Calculated properties

MgZnS2 [Pmc21], -3.6% uniaxial strain along [010]
functional: r²SCAN
calculated band gap: 3.16 eV

NaCl-type HgTe, at 3 GPa
functional: SCAN
calculated band gap: 0.00 eV
experiment: HgTe (F-43m) at ambient pressure: band gap 0.0 eV (300 K)